DFT results

| formula | method | remark | k_ex per path, adatom ↔ surface atom (T = 25 °C) [s⁻¹] | k_ex per path, adatom ↔ surface atom (T = 100 °C) [s⁻¹] | k_ex per path, adatom ↔ surface atom (T = 250 °C) [s⁻¹] | k_ex per path, adatom ↔ surface atom (T = 400 °C) [s⁻¹] |
|---|---|---|---|---|---|---|
| cobalt adatom on iridium (110) | transition-state theory on PBEsol | the same calculation in r2SCAN+rVV10 missed its lab check on barriers; the prefactor is assumed, and may be tenfold off | 3.1e-09 | 4.8e-05 | 2.8 | 1200 |
| single iridium adatom on gold (111) subjected to 3% in-plane biaxial compression | transition-state theory on PBEsol with r2SCAN+rVV10's prefactor | not checked against measurements; functionals disagree on its spin; the prefactor is assumed, and may be tenfold off | 0.14 | 67 | 75000 | 3.7e+06 |
| single Ru adatom on a monolayer of Ru adopting the in-plane lattice of Ta(110) | transition-state theory on PBEsol | not checked against measurements; the adatom is partly embedded, or the surface buckles under it; the clean slab's structure differs between functionals; the added element's arrangement is assumed; the prefactor is assumed, and may be tenfold off | 38000 | 2.1e+06 | 2.3e+08 | 3.2e+09 |
| a single Ta adatom on Rh(100) | transition-state theory on r2SCAN+rVV10 | this method missed its lab check on barriers; the adatom is metastable, as it's lower once it enters or rearranges the surface; the program warned about an electronic state; the prefactor is assumed, and may be tenfold off | 8e-08 | 0.00063 | 17 | 5100 |
| a single Ni adatom on Fe(100) | transition-state theory on r2SCAN+rVV10 with RPBE's prefactor | this method missed its lab check on barriers; the prefactor is assumed, and may be tenfold off | 0.00044 | 0.67 | 2900 | 290000 |
| a single Zr adatom on Pd(100) | transition-state theory on r2SCAN+rVV10 with PBEsol's prefactor | this method missed its lab check on barriers; the slab's magnetism may be an artefact; the prefactor is assumed, and may be tenfold off | 1500 | 110000 | 1.5e+07 | 2.3e+08 |
| hafnium adatom on platinum (100) | transition-state theory on r2SCAN+rVV10 | this method missed its lab check on barriers; the prefactor is assumed, and may be tenfold off | 280 | 28000 | 5.2e+06 | 9.5e+07 |
| tantalum adatom on ruthenium (10-10) | transition-state theory on RPBE with PBEsol's prefactor | the same calculation in r2SCAN+rVV10 missed its lab check on barriers; the slab's magnetism may be an artefact; the prefactor is assumed, and may be tenfold off | 7.4e-16 | 2.8e-10 | 0.00063 | 2.1 |
| single Co adatom on the Cu(100) surface whose outermost layer is one-quarter Ir | transition-state theory on PBEsol with r2SCAN+rVV10's prefactor | not checked against measurements; the adatom is partly embedded, or the surface buckles under it; probably depends on the cell's size; the added element's arrangement is assumed; the prefactor is assumed, and may be tenfold off | 30000 | 1.3e+06 | 9.5e+07 | 1e+09 |
| single molybdenum adatom on aluminum (111) subjected to 3% in-plane biaxial compression | transition-state theory on RPBE | not checked against measurements; the adatom is metastable, as it's lower once it enters or rearranges the surface; functionals disagree on its spin; the prefactor is assumed, and may be tenfold off | 1.4 | 610 | 680000 | 3.5e+07 |